Calculated properties

BiLaMn4O12 (No. 162) (temperature: 300) was studied in HSE06 (remark: without scattering by spins), where its maximum directional lattice thermal conductivity κ_lat at T = 300 K (BTE with HSE06 force constants) equals 11.01 W/(m K), its mean lattice contribution to the thermal conductivity at 300 K with all elements monoisotopic (Boltzmann equation, HSE06) equals 9.04 W/(m K), its BTE-calculated a-axis lattice thermal conductivity κL at T = 300 K at the HSE06 level equals 11.01 W/(m K), its lattice contribution to the thermal conductivity along b at 300 K (Boltzmann transport, HSE06 hybrid functional) equals 11.01 W/(m K) and its lattice part of the thermal conductivity parallel to c at 300 K (Boltzmann transport theory, HSE06 hybrid DFT) equals 5.08 W/(m K).
Ag2MgSiTe4 (No. 121) was studied in DD-r²SCANH with spin-orbit coupling, where its theoretical Eg equals 1.43 eV.
BaSn3 (No. 194) was studied in PBEsol, where its logarithmically averaged phonon energy ħω_log equals 8.0 meV, its London penetration depth λL in the clean limit equals 49 nm, its ξ_clean equals 481 nm, its relative width of the superconducting gap distribution on the Fermi surface equals 37 % and its product λ⟨ω²⟩ of EPC constant and mean square phonon frequency equals 56 meV².
Within r²SCAN+U, 9R-BaMnO3(10-11) (No. 166) is found to have a VBM depth below vacuum of 4.29 eV.
Within an optimally tuned hybrid with spin-orbit coupling, MgHgS2 (P-4m2) is found to have a theoretical Eg of 2.58 eV.
wurtzite-stannite Cu2MnS4Si was studied in r²SCAN, with PBEsol+U's ε∞, where its total (electronic + ionic) dielectric constant equals 9.4.
Within Boltzmann equation in r²SCAN+rVV10, Be4Te3Se (P-4m2) is found to have a wave-like tunneling fraction of the lattice thermal conductivity at 300 K from r2SCAN with van der Waals corrections of 0.18 %, a ratio of κL in the most conductive direction to that in the least conductive at 300 K (Boltzmann transport, r²SCAN) of 1.42, a minimum over directions of the lattice thermal conductivity κl at 300 K from r2SCAN Boltzmann transport of 33.18 W/(m K), a mean relative phonon linewidth at 300 K (dispersion-corrected r2SCAN) of 0.3 % and a mean κ_lat at T = 300 K obtained by solving the phonon Boltzmann equation with r2SCAN force constants of 42.36 W/(m K).
MgP2Sn (No. 122) was studied in r²SCAN+rVV10, where its enthalpy of formation equals -0.41 eV atom⁻¹.
HgMg3Se4 (No. 121) (bands: hse06, direction: fastest, kelvin: 300, field: 100, length: 50) was studied in ensemble Monte Carlo (on r²SCAN's valleys corrected by HSE06), where its peak drift velocity vp of electrons equals 1.57 10⁷ cm/s, its field required for 90% of maximum electron velocity equals 53 kV/cm, its electron peak-velocity field equals 71 kV/cm, its drop in electron drift velocity from its peak to its value at twice the peak field equals 29 %, its electron vd (100 kV/cm) equals 1.39 10⁷ cm/s and its mean electron energy ⟨E⟩ (F = 100 kV/cm) equals 0.507 eV.
CaGeLi2O4 (No. 121) was studied in r²SCAN, where its density ρ equals 3.65 g/cc, its formation energy ΔEcp relative to the most competing phases equals -15 meV atom⁻¹ and its energy of cohesion equals 4.99 eV atom⁻¹.
Ba4P (No. 43) was studied in r²SCAN, where its cell volume per atom equals 55.0 Å^3/atom.
Within r²SCAN+rVV10, GeNSr (No. 166) is found to have a net magnetic moment μ of 0.00 μB/atom.